{"formula": "TaWMo2Se8", "sg": "Cm", "case": "neutral vacancy on the selenium sublattice (site 8 of 8), 24-atom supercell", "xc": "HSE06", "N(E) within ~0.4 eV of EF [states/eV per atom]": 0.122}
{"formula": "Ag2Te2S", "sg": "P-1", "case": "Bi substituting for Te (next to 3 Ag and 1 Te), 1 in 12", "xc": "PBEsol", "N(E) within ~0.4 eV of EF [states/eV per atom]": 0.378}
{"formula": "Fe6MnCo2", "sg": "R-3", "xc": "PBEsol+SOC", "N(E) within ~0.4 eV of EF [states/eV per atom]": 1.006, "maximum site-projected spin moment [Bohr magnetons]": 2.289, "maximum magnitude of the site-projected orbital moment [Bohr magnetons]": 0.076, "mixing enthalpy with respect to P-3m1 Fe2Co and P-3m1 Fe2Mn [meV atom⁻¹]": 9.355}
{"formula": "delta-Pd2Al3", "case": "yttrium substituting for palladium, 1-in-18 replacement", "xc": "LDA", "N(E) within ~0.4 eV of EF [states/eV per atom]": 0.265}
{"formula": "TaRu2RhAl2", "sg": "P4mm", "case": "neutral antisite rhodium on the ruthenium sublattice (site 2 of 4), 48-atom supercell", "xc": "BEEF-vdW", "N(E) within ~0.4 eV of EF [states/eV per atom]": 0.576}
{"formula": "Sr2MnFeO6", "sg": "P4/mmm", "case": "neutral antisite manganese on the iron sublattice, 40-atom supercell", "xc": "HSE06", "N(E) within ~0.4 eV of EF [states/eV per atom]": 0.074, "near-EF spin polarization [%]": 49.05, "total magnetic moment per cell [Bohr magnetons]": 27, "maximum site-projected spin moment [Bohr magnetons]": 3.624}
{"formula": "AgSn2InTe4", "sg": "P2/m", "case": "neutral silver interstitial, 32-atom supercell", "xc": "v2-sregTM", "N(E) within ~0.4 eV of EF [states/eV per atom]": 0.361}
{"formula": "BaSr2Ag6", "sg": "P6/mmm", "xc": "optB88-vdW", "N(E) within ~0.4 eV of EF [states/eV per atom]": 0.395}
{"formula": "Fe3Co", "sg": "C2/m", "case": "nickel substituting for iron (site 2 of 3), 1-in-24 replacement", "xc": "HSE06", "N(E) within ~0.4 eV of EF [states/eV per atom]": 0.298, "near-EF spin polarization [%]": -33.78, "total magnetic moment per cell [Bohr magnetons]": 79.49, "maximum site-projected spin moment [Bohr magnetons]": 3.047}
{"formula": "scandium monosulfide", "sg": "P63/mmc", "case": "titanium substituting for scandium, 1-in-18 replacement", "xc": "LDA", "N(E) within ~0.4 eV of EF [states/eV per atom]": 0.623, "total magnetic moment per cell [Bohr magnetons]": 0.002, "maximum site-projected spin moment [Bohr magnetons]": 0.001}
{"formula": "Sc5MoN6", "sg": "C2/m", "xc": "r2SCAN+D3(BJ)-ATM", "N(E) within ~0.4 eV of EF [states/eV per atom]": 0.379}
{"formula": "ZrSc3N4", "sg": "Pm-3m", "case": "phosphorus substituting for nitrogen (next to 6 Sc), 1-in-16 replacement", "xc": "r2SCAN", "N(E) within ~0.4 eV of EF [states/eV per atom]": 0.154}